Simulation summary

According to MACE-MPA-0 (machine-learned potential), CaBiSe2Br (C2/m) (remark: without LO-TO splitting) has a highest-frequency Γ mode without LO–TO splitting of 219 1/cm.
At the r2SCAN level, VCu2 (Immm) (remark: without LO-TO splitting) shows a highest-frequency Γ mode without LO–TO splitting of 265 1/cm.
According to SevenNet-l3i5+D3(BJ) (machine-learned potential), tetragonal Ag4SeF2 (I4/mmm) (remark: without LO-TO splitting) has a highest-frequency Γ mode without LO–TO splitting of 390 1/cm.
According to MACE-MPA-0+D3(BJ) (machine-learned potential), tetragonal PZT 50/50 (P4/mmm) (remark: without LO-TO splitting) has a highest-frequency Γ mode without LO–TO splitting of 738 1/cm.
According to HSE06, Ta2MoSi2 (P4/mbm) (remark: without LO-TO splitting) has a highest-frequency Γ mode without LO–TO splitting of 478 1/cm.
At the MACE-MPA-0 (machine-learned potential) level, orthorhombic SnIr3O8 (Immm) (remark: without LO-TO splitting) shows a highest-frequency Γ mode without LO–TO splitting of 675 1/cm.
According to PBEsol, orthorhombic FeMnPtAu5 (Pmm2) (remark: without LO-TO splitting) has a highest-frequency Γ mode without LO–TO splitting of 201 1/cm.
According to PET-OMat-S (machine-learned potential), trigonal CoAu5In2Bi2 (P3m1) (remark: without LO-TO splitting) has a highest-frequency Γ mode without LO–TO splitting of 134 1/cm.
At the PBEsol level, orthorhombic MgYAu2 (Amm2) (remark: without LO-TO splitting) shows a highest-frequency Γ mode without LO–TO splitting of 198 1/cm.
According to MACE-MPA-0 (machine-learned potential), orthorhombic YMnGe2 (Cmcm) (remark: not the ground state; without LO-TO splitting) has a highest-frequency Γ mode without LO–TO splitting of 259 1/cm.
At the PET-MAD-S 1.6 (machine-learned potential) level, orthorhombic ScNb2In3 (Cmmm) (remark: without LO-TO splitting) shows a highest-frequency Γ mode without LO–TO splitting of 236 1/cm.
At the EAM (force field) level, tetragonal Zr2FeCo (P4/mmm) (remark: without LO-TO splitting) shows a highest-frequency Γ mode without LO–TO splitting of 234 1/cm.
At the CHGNet 0.3.0 (machine-learned potential) level, trigonal Ba3FeTa2O9 (P-3m1) (remark: without LO-TO splitting) shows a highest-frequency Γ mode without LO–TO splitting of 793 1/cm.
At the PET-OMat-S+D3(BJ) (machine-learned potential) level, rhombohedral Ti3PtS8 (R-3m) (remark: without LO-TO splitting) shows a highest-frequency Γ mode without LO–TO splitting of 382 1/cm.
At the LDA level, trigonal BaFeRhO6 (P312) (remark: without LO-TO splitting) shows a highest-frequency Γ mode without LO–TO splitting of 681 1/cm.
According to PBEsol, rhombohedral InAl3BAs5 (R3m) (remark: without LO-TO splitting) has a highest-frequency Γ mode without LO–TO splitting of 611 1/cm.